Calculated properties

Q: What does HSE06 hybrid DFT give for the Ti interstitial (Tiᵢ) in β-Si₃N₄ (charge +2, spin 1, about S6 symmetry, nucleus: Ti with 6 N at 2.39 Å, part of the defect and with the most spin)?
A: The spin-up minus spin-down electron count in the atom's Voronoi cell is 1.765 electrons, the s-projected spin magnetization within the atom's PAW sphere is 0.010 electrons, the Np↑ − Np↓ in the atom's PAW sphere is 0.010 electrons and the Nd↑ − Nd↓ in the atom's PAW sphere is 1.601 electrons.